When Si_Zr in monoclinic ZrO2 (P21/c) (total spin moment of 1 μB in the -1 charge state and 0 μB in the -2 charge state) is calculated with r2SCAN (remark: a lower electronic state was found; one charge would lose its carrier to a band; such energies were too low in their lab check), the vertical optical transition energy for electron ionization at q = -2 is 0.93 eV.
When a Ga atom (neighbours O at 1.83, 1.84, 1.86 and 1.88 Å; nearest metal Zn at 2.88 Å) in a-InGaZnO (In:Ga:Zn = 3:2:1) (quenched sample no. 1, free of defects) is calculated with HSE06 ΔSCF on r2SCAN geometries (remark: not checked against measurements; a learned potential made the glass), the ΔBE(Ga 2p) relative to the Ga mean in the defect-free film is 0.04 eV.
When a free-standing (101)-oriented anatase TiO2 film (I41/amd, 6 cation layers thick) (no adsorbates) is calculated with LDA on r2SCAN+rVV10 geometries (remark: not checked against measurements; these methods wrongly put other TiO2 phases below rutile), the E − E_bulk(rutile, P42/mnm) is 124.7 meV per cation and the excess energy of the underlying bulk polymorph over bulk rutile (P42/mnm) is -35.8 meV per cation.
We ran HSE06 on r2SCAN geometries on an O atom (bonded to 3 In and 1 Zn; 2.82 Å from the defect) at interstitial H (charge +1; as a hydroxyl; nearest metals Zn at 2.3 Å, Ga at 2.4 Å, Zn at 2.7 Å, In at 2.8 Å and Ga at 2.9 Å) in a-InGaZnO (In:Ga:Zn = 3:1:2) (remark: such values missed their lab check; a learned potential made the glass) and found that its C_Q(¹⁷O) is 1.42 MHz.
We ran r2SCAN on an O atom (bonded to 1 In, 1 Ga and 2 Zn; 3.56 Å from the defect) at an O vacancy holding two H (charge +2; as one H on metal and a hydroxyl; the missing O was bonded to 2 In and 2 Zn; nearest metals In at 2.0 Å, Zn at 2.5 Å, In at 2.8 Å, Zn at 3.1 Å and Zn at 3.5 Å) in amorphous In-Ga-Zn oxide (In:Ga:Zn = 1:1:2) (remark: such values missed their lab check; a learned potential made the glass) and found that its C_Q(¹⁷O) is -2.09 MHz and its electric-field-gradient (EFG) asymmetry η is 0.84.
We ran HSE06 on regular Zn-O bond near the a-HfO2/a-InGaZn4O7 interface (1.9 Å into the amorphous InGaZn4O7 from interface 2, total charge 0, reaction: among the atoms of Zn-O + HF, a step that breaks Zn-O, Zn-F, O-Hf, Hf-O and O-H and forms Zn-F, O-Hf, O-H and Hf-O) (remark: one path at one site in one model; a more direct path may be much lower; may include a change elsewhere in the stack; not checked against measurements) and found that its energy at the top of the minimum-energy path relative to the unreacted neutral site and isolated HF is 0.30 eV.
When a Ga atom (bonded to 4 O; 3.66 Å from the defect) at an O vacancy holding one H (charge +1; as H on metal; the missing O was bonded to 2 In, 1 Ga and 1 Zn; nearest metals Ga at 1.8 Å, Zn at 2.2 Å, In at 2.6 Å, In at 2.8 Å and Ga at 3.3 Å) in a-InGaZnO4 obtained at a quenching rate of 270 K ps⁻¹ is calculated with LAK on r2SCAN geometries (remark: such values missed their lab check; a learned potential made the glass; the sign means little, as η is near 1), the ⁷¹Ga QCC (C_Q) is -12.9 MHz.
When As_In in cubic In2O3 (In site with S6 symmetry, charge state +2, free-carrier scattering neglected) is calculated with HSE06 (partly with r2SCAN force constants) + T-matrix and Boltzmann transport (remark: the same calculation in r2SCAN missed its lab check on dopants that give free carriers; the defect's scattering is probably a little low), the defect concentration for a 10% reduction in lattice thermal conductivity at 300 K is 1.4e+20 cm^-3.